Ca2Pd4SnSi3 [P-4m2], Ge substituting for Si (5-fold site), 1 in 12 by HSE (remark: doubtful: it includes the strain energy of another functional's geometry) -> substitutional energy 0.13 eV
Ge<sub>4</sub>STe<sub>3</sub> [Cm, No. 8], P incorporated on the Te sublattice (P<sub>Te</sub>) (site 1 of 4), 1 out of 12 by GGA-PBEsol -> substitutional energy 0.62 eV
BaAuSn3 [I4mm], Pd substituting for Au, 1 in 5 by r²SCAN (remark: doubtful) -> substitutional energy -0.73 eV
Bi2Te3-type diindium tritelluride [R-3m, No. 166], Hg incorporated on the In sublattice (Hg<sub>In</sub>), 1 out of 14 by HSE06+D3(BJ) -> substitutional energy 0.92 eV
Na<sub>5</sub>MoNO<sub>4</sub> [Cmcm, No. 63], C incorporated on the N sublattice (C<sub>N</sub>), 1 out of 4 by GGA-PBEsol -> substitutional energy 4.01 eV
ZrFeZn4 [F-43m], Ni substituting for Fe, 1 in 4 by HSE (remark: doubtful: it includes the strain energy of another functional's geometry) -> substitutional energy -1.35 eV
CaNb6Sn6 [P6/mmm], Cd substituting for Sn (site 1 of 3), 1 in 12 by rVV10 (remark: doubtful: it includes the strain energy of another functional's geometry) -> substitutional energy 1.25 eV
delta-Al<sub>3</sub>Ni<sub>2</sub>, Fe incorporated on the Ni sublattice (Fe<sub>Ni</sub>), 1 out of 18 by PET-OMat-S (machine-learned potential) -> substitutional energy 1.06 eV
Ga3Al2BAs6 [P1], Ge substituting for Al (site 1 of 2), 1 in 4 by DFT-LDA (remark: doubtful: it includes the strain energy of another functional's geometry) -> substitutional energy 1.56 eV
K<sub>2</sub>Cu<sub>2</sub>GeS<sub>4</sub> [P2/c, No. 13], Al incorporated on the Ge sublattice (Al<sub>Ge</sub>), 1 out of 4 by r²SCAN -> substitutional energy -1.78 eV
ScGe<sub>2</sub>TaO<sub>8</sub> [I-4, No. 82], Mo incorporated on the Ta sublattice (Mo<sub>Ta</sub>), 1 out of 4 by r2SCAN+rVV10 (remark: doubtful: it includes the strain energy of another functional's geometry) -> substitutional energy 4.41 eV
MgCd2Te3 [Cc], Ga substituting for Cd (site 2 of 2), 1 in 12 by N12 (remark: doubtful: it includes the strain energy of another functional's geometry) -> substitutional energy 0.87 eV
permingeatite (Cu<sub>3</sub>SbSe<sub>4</sub>), As incorporated on the Sb sublattice (As<sub>Sb</sub>), 1 out of 4 by PET-MAD-S 1.6 (machine-learned potential) -> substitutional energy 0.26 eV
Zr2Sn [P63/mmc], Hf substituting for Zr (11-fold site), 1 in 24 by DFT-LDA (remark: doubtful: it includes the strain energy of another functional's geometry) -> substitutional energy 0.29 eV
Ga5Al3Sb8 [Cm], Ge substituting for Al (site 2 of 3), 1 in 6 by GGA-PBEsol (remark: doubtful) -> substitutional energy 0.86 eV
alpha-rhombohedral boron, Se at a substitutional site (Se<sub>B</sub>) (7-fold site), 1 out of 48 by PET-OMat-S (machine-learned potential) -> substitutional energy 4.91 eV
Mg3Zn5S5Te3 [P3m1], Sb substituting for S (site 5 of 5), 1 in 15 by mBEEF (remark: doubtful: it includes the strain energy of another functional's geometry) -> substitutional energy 2.50 eV
infinite-layer barium cuprate, F incorporated on the O sublattice (F<sub>O</sub>), 1 out of 16 by HSE (remark: doubtful) -> substitutional energy -2.39 eV
MgZnO<sub>2</sub> [Cmmm, No. 65], F incorporated on the O sublattice (F<sub>O</sub>) (site 3 of 4), 1 out of 12 by GGA-PBEsol -> substitutional energy 1.01 eV
Sn6GeSi5 [Pm], Al substituting for Si (site 3 of 5), 1 in 10 by GGA-PBEsol -> substitutional energy 0.02 eV
La<sub>2</sub>Au<sub>3</sub>AgAl<sub>4</sub> [C222, No. 21], In incorporated on the Al sublattice (In<sub>Al</sub>) (site 2 of 3), 1 out of 12 by GGA-PBEsol -> substitutional energy 0.49 eV
VMo<sub>2</sub>CrO<sub>6</sub> [R3, No. 146], Mn incorporated on the Cr sublattice (Mn<sub>Cr</sub>), 1 out of 4 by mBEEF (remark: doubtful: it includes the strain energy of another functional's geometry) -> substitutional energy 0.91 eV
lutetium scandate [P6<sub>3</sub>/mmc, No. 194], Y incorporated on the Sc sublattice (Y<sub>Sc</sub>), 1 out of 6 by PET-OMAD-S (machine-learned potential) -> substitutional energy 0.44 eV
beta-InSe [P63/mmc], Si substituting for In, 1 in 16 by r2SCAN+D3(BJ) (remark: doubtful) -> substitutional energy 2.00 eV